Calculated properties

formula & case & method & remark & result \\
\hline
anti-aligned bilayer HfS$_{2}$ under interlayer sliding (initial stacking AbC AcB, final stacking AbC BaC) & under -4% biaxial strain, stacking listed bottom to top, anions in uppercase & LDA & not checked against measurements & lattice const. (fixed to the 1L value at this strain) 3.422 Å; change in the electrostatic potential discontinuity, top-side minus bottom-side vacuum -244.7 mV; switchable out-of-plane polarization P_2D (half the absolute change in dipole per area) 1.083 pC/m; interlayer slip barrier 10.08 meV per unit cell; area-normalised energy barrier to interlayer sliding 0.995 meV/Å²; maximum interlayer shear stress 254 MPa \\
MoSe$_{2}$ (4 layers, stacking order AbA CaC BcB CbC) & site letters run upward through the stack, cations lowercase and anions uppercase & r2SCAN+rVV10 & - & a (fixed at the monolayer value) 3.302 Å \\
an antiparallel bilayer of PtS2 sliding from AbC AcB to AbC BaC stacking & under a vertical pressure of 8 GPa, sites lettered from the bottom, anions in capitals & optB86b-vdW & not checked against measurements & a (fixed at the monolayer value) 3.544 Å; change in the electrostatic potential discontinuity, top-side minus bottom-side vacuum -361.2 mV; switchable out-of-plane polarization P_2D (half the absolute change in dipole per area) 1.599 pC/m; 2D elastic stiffness constant C$_{11}$ of the monolayer 86.7 N/m; 2D elastic stiffness constant C$_{12}$ of the monolayer 24.2 N/m \\
a stack of MoS2, WS2 and WS2 (bottom to top) in AbA BcB CaC stacking & sites lettered from the bottom, anions in capitals, strained to a common lattice & LDA & not checked against measurements & cell parameter a 3.127 Å; potential step ΔV (upper minus lower vacuum) -118.5 mV; P_2D (out of plane, positive upward) -1.049 pC/m \\
stack of α-In2Se3-type In2S3 (fourfold side down), α-In2Se3-type In2S3 (fourfold side up) and α-In2Se3-type In2S3 (fourfold side down) (bottom to top) in AbBcA BcAaB AbBcA stacking & site letters run upward through the stack, cations lowercase and anions uppercase & r2SCAN+rVV10 & not checked against measurements & a (fixed at the monolayer value) 3.868 Å; magnitude of the electrostatic potential step across a lone α-In2Se3-type In2S3 layer on this lattice 1.64 V; interlayer binding energy E$_{b}$ per interface 15.86 meV/Å²; potential step ΔV (upper minus lower vacuum) -1640.6 mV; P_2D (out of plane, positive upward) -14.526 pC/m \\
3-layer stack of α-In2Se3 (fourfold side down) in AbBcA CbBaC AbBcA stacking & site letters run upward through the stack, cations lowercase and anions uppercase & LDA & not checked against measurements & a (fixed at the monolayer value) 3.982 Å \\
parallel bilayer of ZrS2 on H-MoTe2 sliding from AbA BcA to AbA CaB stacking & site order bottom to top, uppercase = anion, coherently strained layers & LDA & not checked against measurements & cell parameter a 3.529 Å \\
7-layer stack of H-MoTe2 in AbA BcB CaC AbA BcB CaC AbA stacking & site letters run upward through the stack, cations lowercase and anions uppercase & rev-vdW-DF2 & not checked against measurements & a (fixed at the monolayer value) 3.523 Å; interlayer binding energy E$_{b}$ per interface 22.88 meV/Å²; potential step ΔV (upper minus lower vacuum) -353.2 mV; P_2D (out of plane, positive upward) -3.127 pC/m \\